Relaxed structures from a DFT study of an O vacancy holding one H in amorphous In-Hf-Zn oxide (In:Hf:Zn = 3:1:2)

They can include metastable forms and reference structures, such as a clean host or a free molecule. Learned potentials proposed many of the starting structures, and made any amorphous part.

A periodic cell (HHf10In30O84Zn20, charge +1), relaxed in r2SCAN:
145
Lattice="12.2257 0 0 0 12.2257 0 0 0 12.2257" pbc="T T T"
Zn 11.515 2.038 0.033
O 5.995 2.658 0.024
Hf 6.845 0.605 0.067
O 10.632 3.825 0.121
O 4.754 7.98 0.312
In 3.104 6.648 0.479
In 6.333 6.6 0.546
O 7.987 5.204 0.64
Zn 9.361 6.578 0.568
O 4.748 5.135 0.798
O 10.522 9.413 0.809
O 8.796 11.769 0.764
In 2.914 2.922 0.852
In 0.082 4.682 0.898
O 2.925 0.731 1.031
In 8.266 9.755 1.117
O 8.223 2.117 1.206
O 0.882 2.473 1.166
In 2.359 9.747 1.238
O 11.392 0.461 1.323
O 2.065 5.016 1.309
O 11.182 6.585 1.319
O 6.133 0.405 1.93
O 4.235 10.212 2.092
Hf 1.052 0.603 2.226
O 0.782 10.732 2.182
In 9.564 0.873 2.288
In 8.605 4.045 2.257
O 2.751 7.886 2.256
Zn 4.862 8.424 2.53
Zn 4.969 4.617 2.65
O 6.349 7.145 2.556
Zn 11.244 9.945 2.626
In 4.28 12.203 2.65
O 3.474 3.15 2.878
O 12.07 4.47 3.014
O 8.042 9.501 3.114
Zn 6.612 1.787 3.192
O 6.686 3.76 3.236
O 9.761 2.726 3.297
In 1.95 4.652 3.44
O 9.164 5.861 3.376
In 11.198 6.383 3.421
O 10.137 11.387 3.602
O 2.478 0.024 3.652
O 0.301 1.446 3.947
O 3.775 5.602 3.926
In 7.899 7.481 3.861
O 10.858 8.418 3.893
O 8.012 0.769 4.26
O 5.03 1.268 4.298
In 2.517 7.646 4.273
In 11.37 3.108 4.48
O 0.837 6.4 4.498
O 4.594 8.075 4.542
Hf 8.173 10.989 4.538
Zn 11.249 0.065 4.897
In 3.82 2.784 5.048
Zn 7.131 4.348 4.984
Zn 2.101 10.949 4.975
O 6.248 10.985 5.015
O 1.881 3.664 5.344
O 1.348 9.142 5.304
O 6.965 6.254 5.437
H 8.168 8.547 5.44
Zn 5.253 9.462 5.583
In 4.764 6.236 5.709
In 11.599 8.374 5.786
Zn 1.385 1.443 5.914
O 10.51 1.658 5.898
O 5.26 4.096 5.935
O 11.367 4.649 5.907
O 0.574 11.813 5.902
In 5.028 0.11 6.1
Hf 8.431 1.461 6.244
O 8.412 3.544 6.204
O 3.624 10.42 6.203
O 8.917 11.502 6.292
O 2.854 6.864 6.377
O 3.259 1.225 6.504
In 1.13 5.451 6.513
O 9.673 6.962 6.774
O 6.496 1.429 6.959
Hf 7.568 7.324 7.116
O 6.288 8.842 7.131
Hf 9.86 4.824 7.206
In 2.413 8.827 7.178
O 0.271 7.354 7.375
O 10.831 9.505 7.457
Zn 0.066 10.898 7.507
Zn 11.324 1.806 7.692
O 0.974 2.16 7.704
In 6.25 4.172 7.774
O 5.57 6.289 7.788
O 7.974 5.378 8.057
O 8.649 1.12 8.227
O 4.882 11.906 8.24
Zn 2.924 12.187 8.165
O 1.739 4.79 8.445
Zn 5.694 10.167 8.407
O 1.769 10.529 8.361
In 9.408 11.239 8.368
O 11.276 12.223 8.431
O 10.436 3.339 8.521
O 10.877 5.782 8.713
Hf 10.647 7.821 8.69
O 8.446 7.884 8.973
O 7.368 11.108 9.005
Hf 6.488 0.884 9.101
O 2.827 8.106 9.123
O 5.743 2.936 9.271
Hf 1.8 2.916 9.367
In 4.746 7.149 9.575
In 1.551 6.46 9.698
O 2.188 0.843 9.796
Zn 9.444 1.976 9.814
O 0.005 8.19 9.901
Zn 0.262 0.288 9.985
O 5.66 8.965 9.965
In 8.172 5.986 10.12
O 9.734 10.06 10.17
In 1.712 9.649 10.322
O 0.215 3.107 10.404
O 8.872 3.998 10.421
Hf 10.921 4.503 10.35
In 7.718 9.443 10.4
O 7.816 1.292 10.65
O 6.192 5.856 10.641
O 3.408 5.945 10.666
O 5.371 0.391 10.831
O 10.768 0.963 10.856
O 10.032 6.589 10.903
O 3.13 3.113 11.012
In 5.004 4.04 11.063
O 0.264 5.721 11.183
O 0.358 10.981 11.171
Zn 3.452 0.265 11.291
O 3.212 10.516 11.562
Zn 4.997 9.774 11.783
In 10.621 11.268 11.843
Zn 7.811 3.288 11.856
In 11.724 7.865 11.95
O 6.756 10.577 12.041
O 1.593 8.248 12.071
O 7.966 7.984 12.191

A periodic cell (HHf10In30O84Zn20, charge +1), relaxed in HSE06:
145
Lattice="12.2257 0 0 0 12.2257 0 0 0 12.2257" pbc="T T T"
Zn 11.531 2.041 0.028
O 6.013 2.652 0.028
Hf 6.848 0.604 0.068
O 10.654 3.819 0.121
O 4.749 7.965 0.29
In 3.101 6.647 0.484
In 6.337 6.607 0.547
Zn 9.351 6.549 0.59
O 7.971 5.188 0.699
O 4.754 5.146 0.801
O 10.524 9.417 0.776
O 8.805 11.767 0.767
In 2.885 2.931 0.857
In 0.073 4.7 0.911
O 2.917 0.748 1.028
In 8.277 9.753 1.113
O 0.878 2.481 1.187
In 2.348 9.739 1.218
O 11.398 0.467 1.321
O 8.204 2.113 1.25
O 2.054 5.025 1.317
O 11.191 6.595 1.316
O 6.11 0.394 1.92
O 4.21 10.219 2.073
Hf 1.051 0.611 2.232
O 2.749 7.89 2.248
O 0.797 10.743 2.156
In 9.578 0.883 2.273
In 8.57 4.052 2.325
O 6.353 7.186 2.54
Zn 4.844 8.433 2.522
Zn 4.956 4.611 2.649
Zn 11.249 9.965 2.588
In 4.265 12.204 2.632
O 3.462 3.163 2.876
O 12.074 4.494 3.028
O 8.075 9.503 3.11
Zn 6.61 1.769 3.184
O 9.787 2.735 3.273
O 6.667 3.756 3.276
In 1.947 4.655 3.446
O 9.171 5.901 3.365
In 11.203 6.408 3.408
O 2.482 0.028 3.642
O 10.147 11.41 3.59
O 3.763 5.612 3.93
In 7.873 7.478 3.868
O 10.931 8.441 3.879
O 0.309 1.464 3.961
O 8.023 0.779 4.263
O 5.018 1.27 4.293
In 2.526 7.631 4.262
In 11.365 3.117 4.478
O 0.834 6.416 4.499
O 4.584 8.078 4.547
Hf 8.195 11.002 4.523
Zn 11.252 0.082 4.904
In 3.813 2.777 5.047
Zn 7.075 4.324 5.045
Zn 2.137 10.974 4.995
O 6.273 11.001 5.01
O 1.903 3.687 5.345
O 1.425 9.145 5.321
O 6.917 6.245 5.443
H 8.159 8.513 5.426
Zn 5.296 9.465 5.556
In 4.738 6.239 5.715
In 11.697 8.421 5.742
Zn 1.383 1.438 5.922
O 10.517 1.662 5.901
O 11.372 4.617 5.933
O 0.58 11.8 5.895
O 5.218 4.098 5.978
In 5.052 0.121 6.096
Hf 8.44 1.459 6.248
O 8.441 3.53 6.166
O 3.675 10.431 6.202
O 8.929 11.501 6.284
O 2.844 6.878 6.383
O 3.266 1.212 6.484
In 1.118 5.45 6.511
O 9.606 6.905 6.78
O 6.507 1.424 6.96
Hf 7.546 7.288 7.13
O 6.297 8.832 7.119
Hf 9.837 4.8 7.203
In 2.518 8.86 7.173
O 0.188 7.298 7.321
O 10.855 9.491 7.403
Zn 0.079 10.896 7.512
Zn 11.332 1.815 7.697
O 0.988 2.162 7.713
In 6.154 4.214 7.835
O 5.53 6.302 7.815
O 7.926 5.333 8.061
O 8.647 1.112 8.23
O 4.896 11.908 8.232
Zn 2.942 12.2 8.172
O 1.731 4.804 8.447
Zn 5.72 10.164 8.396
O 1.792 10.519 8.351
In 9.405 11.253 8.363
O 11.277 12.219 8.42
O 10.422 3.326 8.537
Hf 10.662 7.791 8.601
O 10.832 5.763 8.721
O 8.455 7.864 8.976
O 7.37 11.108 9.002
Hf 6.492 0.877 9.103
O 2.822 8.101 9.113
O 5.7 2.928 9.282
Hf 1.807 2.928 9.373
In 4.743 7.156 9.62
In 1.556 6.457 9.71
O 2.197 0.858 9.798
Zn 9.437 1.973 9.821
O 12.218 8.159 9.868
Zn 0.263 0.289 9.976
O 5.675 8.959 9.958
In 8.182 5.975 10.108
O 9.708 10.105 10.161
In 1.698 9.634 10.31
O 0.222 3.105 10.4
O 8.871 4 10.443
Hf 10.917 4.501 10.361
In 7.726 9.44 10.397
O 6.203 5.838 10.648
O 7.81 1.289 10.652
O 3.397 5.969 10.68
O 5.376 0.38 10.839
O 10.776 0.961 10.858
O 10.02 6.542 10.944
O 3.131 3.14 11.032
In 5.018 4.022 11.096
O 0.34 10.962 11.13
O 0.266 5.717 11.181
Zn 3.452 0.252 11.296
O 3.2 10.499 11.549
Zn 5.001 9.772 11.779
In 10.616 11.27 11.822
Zn 7.834 3.299 11.901
In 11.703 7.844 11.915
O 6.773 10.563 12.039
O 1.567 8.246 12.061
O 7.968 7.982 12.198

A periodic cell (HHf10In30O84Zn20, net moment 1 μB), relaxed in r2SCAN:
145
Lattice="12.2257 0 0 0 12.2257 0 0 0 12.2257" pbc="T T T"
O 5.896 2.68 0.04
Hf 6.839 0.491 0.105
Zn 11.527 1.971 0.099
O 10.63 3.756 0.247
O 4.727 8.086 0.522
In 6.301 6.64 0.589
In 3.105 6.668 0.563
O 10.671 9.49 0.624
O 7.996 5.279 0.667
O 4.731 5.164 0.837
Zn 9.348 6.737 0.841
O 8.838 11.645 0.757
In 3.012 2.971 0.892
In 0.107 4.638 0.971
O 2.978 0.785 1.093
O 8.2 2.035 1.154
O 0.916 2.466 1.187
In 8.372 9.6 1.245
O 2.095 4.969 1.327
In 2.423 9.682 1.27
O 11.398 6.521 1.417
O 11.411 0.397 1.461
O 6.087 0.478 1.947
In 8.683 3.969 2.114
O 2.369 7.82 2.238
Zn 11.306 10.521 2.163
O 0.962 10.833 2.219
Hf 1.109 0.698 2.313
In 9.496 0.814 2.291
O 9.354 7.959 2.398
O 4.113 10.211 2.398
O 6.305 7.001 2.648
In 4.268 0.011 2.728
Zn 5.059 4.748 2.723
Zn 5.241 8.677 2.665
O 3.501 3.2 2.941
O 7.264 9.759 3.003
O 12.072 4.479 3.104
Zn 6.577 1.867 3.222
O 6.758 3.806 3.248
O 9.755 2.651 3.265
In 1.945 4.683 3.467
In 11.065 6.403 3.455
O 10.066 11.265 3.577
O 9.141 5.507 3.69
O 2.487 0.177 3.786
In 7.922 7.534 3.826
O 3.729 5.701 3.91
O 0.251 1.479 4.023
O 7.967 0.747 4.236
In 2.553 7.67 4.244
O 5.034 1.295 4.352
In 11.293 3.145 4.517
Hf 8.016 10.924 4.496
O 0.74 6.484 4.567
O 4.627 8.118 4.57
Zn 7.638 4.613 4.776
Zn 11.155 0.043 4.902
Zn 2.051 10.957 4.965
In 3.805 2.821 5.078
H 8.422 8.844 5.135
O 6.21 11.038 5.244
O 1.294 9.146 5.275
O 1.875 3.714 5.378
O 7.023 6.371 5.464
In 4.787 6.24 5.71
In 11.604 8.2 5.722
Zn 5.197 9.476 5.7
Zn 1.34 1.443 5.925
O 10.44 1.668 5.913
O 5.167 4.157 5.949
O 0.505 11.814 5.892
O 11.354 4.596 6.047
In 4.963 0.184 6.164
Hf 8.388 1.431 6.214
O 3.548 10.425 6.248
O 8.359 3.563 6.276
O 8.883 11.552 6.251
O 2.848 6.882 6.359
In 1.134 5.444 6.547
O 3.209 1.271 6.566
O 9.578 6.944 6.856
O 6.444 1.56 6.989
O 6.402 8.882 7.149
In 2.322 8.814 7.182
Hf 9.84 4.851 7.33
Hf 7.476 7.219 7.297
O 0.268 7.329 7.429
O 10.828 9.471 7.357
Zn 0.007 10.886 7.487
In 6.394 3.914 7.586
Zn 11.272 1.827 7.702
O 0.928 2.142 7.75
O 5.576 6.327 7.79
O 8.588 1.139 8.231
O 7.924 5.301 8.195
Zn 2.882 12.181 8.188
In 9.335 11.244 8.281
O 4.865 11.925 8.272
Zn 5.703 10.186 8.407
O 1.709 10.541 8.374
O 11.214 12.221 8.431
O 1.718 4.798 8.496
O 10.425 3.345 8.613
Hf 10.599 7.914 8.697
O 10.752 5.839 8.868
O 8.431 7.822 9.089
O 2.801 8.12 9.118
O 7.35 11.119 9.059
Hf 6.442 0.915 9.163
O 5.779 2.954 9.285
Hf 1.768 2.934 9.411
In 4.717 7.138 9.549
In 1.529 6.49 9.736
O 2.199 0.864 9.825
Zn 9.405 1.985 9.831
Zn 0.26 0.344 9.938
O 12.179 8.189 9.927
O 5.604 8.974 9.958
O 9.737 9.963 9.988
In 8.186 5.98 10.316
In 1.694 9.673 10.343
In 7.68 9.437 10.435
O 0.19 3.087 10.473
O 8.858 3.957 10.525
Hf 10.892 4.505 10.473
O 7.789 1.264 10.696
O 6.16 5.913 10.696
O 3.401 5.994 10.714
O 5.349 0.381 10.865
O 10.738 0.97 10.886
O 3.112 3.15 11.024
In 4.984 4.098 11.034
O 0.35 11.049 11.115
O 0.283 5.686 11.219
O 10.026 6.496 11.19
Zn 3.43 0.289 11.351
O 3.216 10.535 11.62
In 10.543 11.21 11.591
Zn 7.682 3.209 11.818
Zn 5.001 9.762 11.751
In 11.767 7.768 11.996
O 1.631 8.248 11.994
O 7.859 8.03 12.089
O 6.745 10.575 12.084

A periodic cell (HHf10In30O84Zn20, net moment 1 μB), relaxed in HSE06:
145
Lattice="12.2257 0 0 0 12.2257 0 0 0 12.2257" pbc="T T T"
O 5.951 2.661 0.024
Hf 6.857 0.52 0.114
Zn 11.574 1.973 0.091
O 10.671 3.745 0.217
O 4.728 7.987 0.328
In 3.093 6.644 0.498
In 6.307 6.6 0.569
O 10.628 9.486 0.637
O 7.974 5.217 0.734
O 4.716 5.125 0.826
Zn 9.31 6.691 0.836
O 8.873 11.662 0.75
In 3.003 2.993 0.888
In 0.093 4.66 0.984
O 2.992 0.803 1.09
O 8.218 2.045 1.184
O 0.941 2.484 1.21
In 8.391 9.605 1.208
In 2.407 9.719 1.227
O 2.075 5.008 1.335
O 11.427 6.538 1.409
O 11.457 0.412 1.475
O 6.112 0.494 1.964
O 4.225 10.231 2.134
Zn 11.305 10.554 2.143
In 8.626 3.94 2.224
O 0.966 10.822 2.202
Hf 1.146 0.701 2.321
In 9.532 0.816 2.266
O 2.746 7.891 2.281
O 9.352 7.83 2.453
O 6.224 7.024 2.615
Zn 4.849 8.44 2.59
Zn 5.026 4.757 2.729
In 4.302 12.205 2.699
O 3.475 3.204 2.941
O 7.456 9.785 3.005
O 12.081 4.514 3.116
O 9.814 2.62 3.245
Zn 6.566 1.855 3.275
O 6.714 3.805 3.312
In 10.962 6.439 3.418
In 1.937 4.642 3.458
O 10.094 11.319 3.585
O 2.527 0.088 3.744
O 9.15 5.414 3.736
In 7.802 7.652 3.797
O 0.322 1.515 4.04
O 3.685 5.679 3.964
O 7.982 0.778 4.274
In 2.475 7.621 4.289
O 4.997 1.314 4.352
In 11.307 3.163 4.505
Hf 8.048 10.96 4.51
O 0.617 6.567 4.562
O 4.542 8.109 4.622
Zn 7.611 4.681 4.81
Zn 11.197 0.081 4.893
Zn 2.08 10.967 5.019
In 3.805 2.846 5.095
H 8.383 8.844 5.172
O 6.19 11.076 5.153
O 1.325 9.146 5.328
O 1.875 3.741 5.384
O 6.958 6.425 5.44
Zn 5.236 9.494 5.646
In 11.636 8.213 5.716
In 4.731 6.248 5.774
Zn 1.349 1.458 5.942
O 10.469 1.684 5.913
O 0.525 11.823 5.898
O 5.117 4.178 6.03
O 11.347 4.57 6.068
In 4.994 0.206 6.158
Hf 8.431 1.436 6.227
O 8.351 3.564 6.273
O 3.59 10.425 6.28
O 8.889 11.563 6.274
O 2.771 6.868 6.384
O 3.225 1.27 6.546
In 1.082 5.434 6.552
O 9.539 6.921 6.858
O 6.47 1.573 6.983
O 6.465 8.964 7.096
In 2.4 8.844 7.195
Hf 9.814 4.853 7.325
Hf 7.442 7.251 7.278
O 10.833 9.47 7.345
O 0.177 7.273 7.437
Zn 0.011 10.884 7.485
In 6.425 3.821 7.566
Zn 11.287 1.837 7.717
O 0.946 2.134 7.766
O 5.536 6.477 7.805
O 8.598 1.143 8.242
O 7.864 5.29 8.155
Zn 2.905 12.178 8.192
In 9.338 11.253 8.295
O 4.888 11.945 8.256
Zn 5.726 10.195 8.395
O 1.715 10.535 8.377
O 11.216 12.217 8.431
O 1.686 4.788 8.487
O 10.427 3.347 8.616
Hf 10.602 7.894 8.65
O 10.677 5.833 8.887
O 8.42 7.819 9.083
O 2.773 8.12 9.13
O 7.362 11.126 9.063
Hf 6.462 0.897 9.183
O 5.78 2.93 9.277
Hf 1.785 2.934 9.414
In 4.719 7.163 9.624
In 1.513 6.477 9.701
O 2.208 0.866 9.826
Zn 9.415 1.981 9.849
Zn 0.271 0.323 9.939
O 12.163 8.174 9.928
O 5.614 8.996 9.946
O 9.711 9.979 9.995
In 8.194 5.965 10.241
In 1.672 9.645 10.341
In 7.672 9.429 10.434
O 0.21 3.077 10.467
O 8.863 3.966 10.517
Hf 10.902 4.497 10.476
O 7.81 1.247 10.703
O 6.18 5.868 10.694
O 3.37 5.987 10.679
O 5.366 0.374 10.878
O 10.763 0.96 10.894
O 3.14 3.154 11.032
In 5.028 4.045 11.026
O 0.328 11.013 11.103
O 0.281 5.691 11.198
O 9.996 6.465 11.216
Zn 3.44 0.276 11.348
O 3.2 10.518 11.571
In 10.531 11.203 11.571
Zn 5.015 9.783 11.802
Zn 7.743 3.259 11.881
In 11.724 7.753 11.972
O 7.855 8.022 12.112
O 1.585 8.253 12.072
O 6.784 10.58 12.078

A periodic cell (HHf10In30O84Zn20, charge -1), relaxed in r2SCAN:
145
Lattice="12.2257 0 0 0 12.2257 0 0 0 12.2257" pbc="T T T"
O 5.92 2.68 0.037
Hf 6.839 0.516 0.101
Zn 11.519 1.996 0.101
O 10.618 3.772 0.284
O 4.709 8.091 0.5
In 3.105 6.658 0.576
In 6.288 6.656 0.592
O 10.684 9.49 0.599
O 7.982 5.287 0.674
O 4.736 5.162 0.84
O 8.806 11.655 0.765
In 2.965 2.963 0.889
Zn 9.345 6.744 0.886
In 0.077 4.685 1.024
O 2.947 0.777 1.071
O 8.22 2.041 1.146
O 0.888 2.465 1.204
In 8.267 9.619 1.206
O 2.087 4.957 1.346
In 2.418 9.668 1.27
O 11.383 0.373 1.412
O 11.374 6.568 1.487
O 6.054 0.51 1.927
In 8.723 3.98 2.107
O 2.384 7.809 2.237
Zn 11.276 10.445 2.187
O 0.934 10.808 2.208
Hf 1.069 0.671 2.296
In 9.498 0.807 2.298
O 9.215 8.062 2.3
O 4.088 10.224 2.417
O 6.317 7.06 2.634
In 4.239 0.033 2.71
Zn 5.074 4.695 2.713
Zn 5.288 8.745 2.692
O 3.521 3.16 2.924
O 7.175 9.87 2.983
O 12.044 4.484 3.126
Zn 6.58 1.861 3.224
O 6.781 3.794 3.248
O 9.729 2.644 3.293
In 1.971 4.649 3.492
In 11.161 6.461 3.571
O 10.067 11.254 3.578
O 9.149 5.544 3.656
O 2.46 0.189 3.773
In 7.954 7.492 3.821
O 3.811 5.636 3.928
O 0.178 1.442 3.968
O 7.957 0.739 4.232
In 2.617 7.643 4.244
O 5.039 1.258 4.359
In 11.293 3.139 4.52
O 1.009 6.295 4.536
Hf 8.011 10.915 4.488
O 4.665 8.109 4.574
Zn 7.683 4.604 4.765
Zn 11.149 0.038 4.915
Zn 2.068 10.954 4.955
In 3.829 2.797 5.082
H 8.381 8.844 5.093
O 1.353 9.132 5.246
O 6.259 11.013 5.346
O 1.868 3.593 5.379
O 7.038 6.348 5.479
In 11.542 8.309 5.571
In 4.82 6.214 5.718
Zn 5.205 9.455 5.726
Zn 1.352 1.48 5.929
O 10.444 1.681 5.921
O 0.528 11.839 5.885
O 5.176 4.122 5.975
O 11.364 4.599 6.053
In 4.956 0.156 6.18
Hf 8.387 1.428 6.213
O 8.928 11.573 6.236
O 8.367 3.565 6.288
O 3.57 10.438 6.251
O 2.916 6.885 6.423
In 1.157 5.467 6.531
O 3.216 1.254 6.584
O 9.543 6.901 6.877
O 6.447 1.538 6.992
In 2.301 8.803 7.171
O 6.384 8.827 7.18
Hf 9.851 4.846 7.343
Hf 7.484 7.178 7.329
O 0.221 7.38 7.314
O 10.816 9.51 7.317
Zn 0.014 10.9 7.471
In 6.4 3.928 7.615
Zn 11.272 1.839 7.706
O 0.928 2.149 7.774
O 5.591 6.262 7.815
O 8.595 1.146 8.227
O 7.943 5.283 8.243
Zn 2.871 12.185 8.19
In 9.347 11.257 8.274
O 4.851 11.92 8.297
O 11.229 0.009 8.422
Zn 5.686 10.178 8.391
O 1.707 10.537 8.367
O 1.701 4.818 8.497
O 10.426 3.344 8.636
Hf 10.653 7.894 8.586
O 10.804 5.833 8.87
O 7.336 11.121 9.016
O 8.481 7.836 9.083
O 2.787 8.117 9.123
Hf 6.439 0.908 9.156
O 5.767 2.941 9.29
Hf 1.763 2.948 9.42
In 4.708 7.128 9.541
O 2.195 0.876 9.83
Zn 9.4 1.998 9.833
In 1.529 6.487 9.775
Zn 0.255 0.351 9.934
O 12.176 8.166 9.898
O 5.599 8.966 9.941
O 9.719 10.051 10.012
In 1.679 9.668 10.339
In 8.189 6.034 10.368
In 7.688 9.453 10.394
O 0.198 3.115 10.497
O 8.863 3.981 10.54
Hf 10.886 4.521 10.496
O 7.79 1.261 10.683
O 6.15 5.904 10.694
O 3.398 5.988 10.724
O 5.346 0.387 10.87
O 10.744 0.995 10.882
O 3.116 3.153 11.029
In 4.991 4.092 11.046
O 0.35 11.057 11.104
O 10.041 6.463 11.244
Zn 3.425 0.281 11.343
O 0.284 5.696 11.266
O 3.207 10.529 11.615
In 10.548 11.242 11.628
Zn 4.991 9.752 11.719
Zn 7.695 3.237 11.831
In 11.742 7.771 11.997
O 7.821 8.009 11.999
O 1.614 8.241 11.99
O 6.729 10.58 12.062

A periodic cell (HHf10In30O84Zn20, charge -1), relaxed in HSE06:
145
Lattice="12.2257 0 0 0 12.2257 0 0 0 12.2257" pbc="T T T"
O 5.961 2.68 0.023
Hf 6.841 0.533 0.104
Zn 11.531 1.994 0.105
O 10.65 3.769 0.258
O 4.718 8.063 0.462
In 6.294 6.643 0.584
In 3.11 6.658 0.575
O 10.688 9.491 0.582
O 7.982 5.262 0.711
O 4.737 5.158 0.838
O 8.822 11.649 0.774
In 2.932 2.979 0.89
Zn 9.332 6.737 0.88
In 0.065 4.704 1.034
O 2.942 0.795 1.075
O 8.224 2.043 1.168
O 0.889 2.472 1.222
In 8.254 9.622 1.204
In 2.408 9.672 1.263
O 11.393 0.394 1.443
O 2.072 4.976 1.354
O 11.373 6.578 1.485
O 6.041 0.52 1.925
In 8.668 3.977 2.171
O 2.456 7.827 2.245
Zn 11.271 10.469 2.161
O 0.934 10.816 2.185
Hf 1.08 0.676 2.308
In 9.504 0.812 2.293
O 9.202 8.064 2.287
O 4.108 10.24 2.343
O 6.321 7.08 2.614
In 4.236 0.033 2.697
Zn 5.051 4.689 2.711
Zn 5.245 8.724 2.677
O 3.497 3.171 2.919
O 7.196 9.881 2.986
O 12.039 4.502 3.133
Zn 6.57 1.845 3.245
O 9.745 2.645 3.283
O 6.759 3.787 3.283
In 1.967 4.657 3.497
In 11.141 6.469 3.561
O 10.069 11.276 3.58
O 9.129 5.554 3.666
O 2.467 0.151 3.761
In 7.944 7.508 3.806
O 0.214 1.467 3.997
O 3.812 5.624 3.954
O 7.962 0.747 4.244
In 2.608 7.631 4.254
O 5.014 1.272 4.358
In 11.292 3.146 4.512
O 1.014 6.292 4.539
Hf 8.015 10.923 4.487
O 4.641 8.111 4.574
Zn 7.655 4.633 4.792
Zn 11.161 0.053 4.913
Zn 2.073 10.951 4.989
In 3.832 2.819 5.086
H 8.392 8.838 5.081
O 1.357 9.114 5.271
O 6.247 11.04 5.319
O 1.89 3.616 5.382
O 7.01 6.373 5.474
In 11.568 8.285 5.566
In 4.805 6.221 5.739
Zn 5.221 9.465 5.702
Zn 1.36 1.48 5.924
O 10.444 1.683 5.918
O 0.527 11.83 5.89
O 5.159 4.135 6.012
O 11.362 4.575 6.06
In 4.973 0.178 6.18
Hf 8.398 1.424 6.22
O 8.912 11.569 6.247
O 8.36 3.561 6.284
O 3.58 10.419 6.269
O 2.907 6.89 6.431
In 1.154 5.46 6.53
O 3.224 1.248 6.566
O 9.526 6.877 6.875
O 6.454 1.552 6.994
In 2.34 8.81 7.178
O 6.412 8.851 7.15
Hf 9.842 4.829 7.343
Hf 7.472 7.183 7.327
O 0.187 7.333 7.302
O 10.828 9.486 7.293
Zn 0.01 10.888 7.476
In 6.404 3.899 7.616
Zn 11.285 1.838 7.703
O 0.942 2.146 7.774
O 5.58 6.311 7.827
O 8.592 1.142 8.231
O 7.921 5.271 8.226
Zn 2.881 12.179 8.189
In 9.337 11.265 8.278
O 4.862 11.926 8.284
O 11.221 0.002 8.417
Zn 5.704 10.178 8.383
O 1.709 10.523 8.37
O 1.7 4.822 8.497
Hf 10.668 7.862 8.549
O 10.425 3.331 8.637
O 10.776 5.816 8.872
O 7.334 11.124 9.022
O 8.481 7.829 9.079
O 2.777 8.108 9.127
Hf 6.442 0.903 9.166
O 5.762 2.937 9.286
Hf 1.776 2.949 9.415
In 4.712 7.128 9.569
O 2.202 0.881 9.827
Zn 9.407 1.986 9.839
In 1.536 6.478 9.78
Zn 0.256 0.343 9.93
O 12.17 8.146 9.89
O 5.604 8.962 9.931
O 9.687 10.078 10.01
In 8.197 6.029 10.336
In 1.668 9.653 10.34
In 7.684 9.449 10.396
O 0.211 3.108 10.48
O 8.872 3.994 10.532
Hf 10.897 4.516 10.498
O 7.797 1.25 10.685
O 6.166 5.88 10.7
O 3.395 6.005 10.732
O 5.35 0.392 10.876
O 10.755 0.982 10.893
O 3.128 3.168 11.04
In 5.013 4.069 11.056
O 0.333 11.036 11.078
O 10.031 6.454 11.248
Zn 3.424 0.271 11.348
O 0.284 5.697 11.26
O 3.196 10.516 11.605
In 10.538 11.23 11.607
Zn 4.994 9.749 11.724
Zn 7.742 3.258 11.859
In 11.73 7.767 11.984
O 7.811 8.014 12
O 1.593 8.247 12.007
O 6.739 10.584 12.057
